DFT results

[GGA-PBEsol] tungsten disulfide (WS2), sheet, bilayer, 180° twist, S above a hollow site: E_vac − E_VBM = 5.34 eV
[r2SCAN+D3(BJ)] indium monosulfide (InS), sheet, bilayer, 180° twist, S above a hollow site: E_vac − E_VBM = 6.34 eV
[DFT-LDA] Ga2SeS, sheet, bilayer, 180° twist, S on top of Ga (remark: doubtful): E_vac − E_VBM = 5.61 eV
[r2SCAN+rVV10] tin disulfide (SnS2), sheet: E_vac − E_VBM = 7.08 eV
[PBEsol+D3(BJ)] Sb2SeTe2, sheet, bilayer, 180° twist, Te on top of Sb (remark: doubtful): E_vac − E_VBM = 5.16 eV
[GGA-PBEsol] molybdenum ditelluride (MoTe2), sheet, parallel bilayer, Te-on-Te stacking: E_vac − E_VBM = 4.86 eV
[HSE06 hybrid DFT] ScBiSe2Te, sheet, 2L, parallel, top-layer Te over bottom-layer Sc (remark: doubtful): E_vac − E_VBM = 6.58 eV
[PBE+D3(BJ)] BiSbSeTe2, sheet (remark: doubtful): E_vac − E_VBM = 5.52 eV
[DFT-LDA] gallium selenide (GaSe), sheet, parallel bilayer, Se-on-Se stacking: E_vac − E_VBM = 5.81 eV
[PBE+D3(BJ)] vanadium disulfide (VS2), sheet: E_vac − E_VBM = 5.94 eV
[r2SCAN+D3(BJ)] SnSSe, sheet, two layers, turned 180°, S over S (remark: doubtful): E_vac − E_VBM = 6.13 eV
[PBE+D3(BJ)] Bi2SeTe2, sheet (remark: doubtful): E_vac − E_VBM = 5.82 eV
[WC] PtSe2, sheet, two layers, parallel, Se over Se: E_vac − E_VBM = 5.29 eV
[HSE06+D3(BJ)] bismuth sulfide (Bi2S3), sheet, 2L, parallel, top-layer S over bottom-layer Bi: E_vac − E_VBM = 6.54 eV
[rev-vdW-DF2] WSeTe, sheet, bilayer, 180° twist, Te on top of W (remark: doubtful): E_vac − E_VBM = 5.53 eV
[DFT-LDA] zirconium disulfide (ZrS2), sheet, 180°-twisted bilayer, S-on-S stacking: E_vac − E_VBM = 6.47 eV
[PBE+D3(BJ)] hafnium diselenide (HfSe2), sheet, parallel bilayer, Se-on-Se stacking: E_vac − E_VBM = 6.12 eV
[r2SCAN meta-GGA] molybdenum diselenide (MoSe2), sheet, 180°-twisted bilayer, Se-on-Se stacking: E_vac − E_VBM = 5.50 eV
[RPBE+D3] bismuth telluride (Bi2Te3), sheet, 2L, θ = 180°, Te aligned over a deeper Te atom (remark: doubtful): E_vac − E_VBM = 4.20 eV
[LDA+SOC] WSSe, sheet, two layers, turned 180°, Se over S (remark: doubtful): E_vac − E_VBM = 5.79 eV
[HSE06@PBE] tungsten diselenide (WSe2), sheet, parallel bilayer, Se-on-Se stacking: E_vac − E_VBM = 5.26 eV
[r2SCAN+D3(BJ)] BiSbSe2Te, sheet, bilayer, 180° twist, Se on top of Sb: E_vac − E_VBM = 5.43 eV
[HSE06@PBE] Bi2Se2Te, sheet: E_vac − E_VBM = 6.22 eV
[optB88-vdW] InGaSeTe, sheet, two layers, parallel, Te over In (remark: doubtful): E_vac − E_VBM = 5.87 eV